Compound, Symmetry, Functional, Remark, mh* (harmonic average over directions) [m_e]
Hg2 Se3 Te2 Zn3, No. 8, DFT (r2SCAN), doubtful, 0.124